Simulation summary

formula  symmetry  theory  result
monoclinic NiPd4Pt  C2/m  HSE06 hybrid DFT  theoretical VBM–CBM gap 0.0 eV
Ra2AuInO4  P4/mmm  r2SCAN meta-GGA  O 2p orbital occupancy per atom 5.2; band center ε_2p − E_VBM of occupied O states -1.97 eV
tetragonal BaLaSe2F  P4/nmm  HSE06 hybrid DFT  theoretical VBM–CBM gap 0.9 eV
zircon terbium orthovanadate  -  r2SCAN meta-GGA  ratio of bulk modulus to shear modulus 2.69; longitudinal speed of sound 6.14 km/s; v_t 3.06 km/s; mean sound velocity v_m 3.44 km/s; Debye temperature 430 K; minimum lattice thermal conductivity κ_min 1.2 W m-1 K-1
rhombohedral Zn4Ga  R-3m  r2SCAN meta-GGA  enthalpy of formation 0.1 eV atom⁻¹
cubic MoIn4  Im-3m  r2SCAN meta-GGA  reflectance at 450 nm 47 %; reflectance at 550 nm 51 %; reflectance at 633 nm 48 %; reflectance at 650 nm 47 %
orthorhombic Ti3Cu2In2  Cmmm  r2SCAN meta-GGA  Drude plasma frequency 2.09 eV; v_F,rms 2.51 ×10⁵ m/s; ρ·λ 31.4 ×10⁻¹⁶ Ω m²; minimum plasma frequency 1.50 eV; ω_p,max 2.92 eV; product of resistivity and electron mean free path along the most favourable axis 18.2 ×10⁻¹⁶ Ω m²
tetragonal CrSnIrO6  P42nm  r2SCAN+U  elastic shear modulus 107 GPa; modulus of elasticity 278 GPa; Poisson ratio (ν) 0.30; mass per unit volume 7.76 g/cm^3; modulus of hydrostatic compression 226 GPa; A_U 1.8
Hf5CoAs3  Pnma  r2SCAN meta-GGA  elastic shear modulus 84.6 GPa; modulus of elasticity 213 GPa; Poisson ratio (ν) 0.26; mass per unit volume 11.8 g/cm^3; modulus of hydrostatic compression 148 GPa; A_U 0.21
pentahydroborite (CaB2O(OH)6·2H2O)  -  r2SCAN+rVV10  average Bader charge of Ca 1.66 e; average Bader charge of H 0.63 e; average Bader charge of B 2.44 e; average Bader charge of O -1.42 e
cubic TiCrRhAl  F-43m  HSE06 hybrid DFT  theoretical bandgap E_g for a single spin orientation 1.54 eV
La9InSn2  P4/mmm  r2SCAN meta-GGA  net magnetization 0.2 μB/atom
NaInTiCl6  P312  r2SCAN+U+rVV10  V_zz at the Cl nucleus 9.88 ×10²¹ V/m²; (V_xx − V_yy)/V_zz at the Cl site 0.30; Cl quadrupolar coupling constant C_Q (absolute value) 19.5 MHz; highest nuclear quadrupole resonance frequency of chlorine 9.91 MHz
trigonal MgFeTeO6  P312  r2SCAN+U  O 2p orbital occupancy per atom 5.0; band center ε_2p − E_VBM of occupied O states -2.88 eV
K2IrTa3O12  R-3m  r2SCAN meta-GGA  K 3p orbital occupancy per atom 6.0; occupied K 3p band center relative to the Fermi level -12.76 eV; Ir 5d orbital occupancy per atom 5.8; occupied Ir 5d band center relative to the Fermi level -5.78 eV; Ta 5d orbital occupancy per atom 2.3; occupied Ta 5d band center relative to the Fermi level -4.00 eV
orthorhombic Rb2VCl5  Fmm2  r2SCAN+U+rVV10  splitting between the top valence band and the next same-spin band 0.06 eV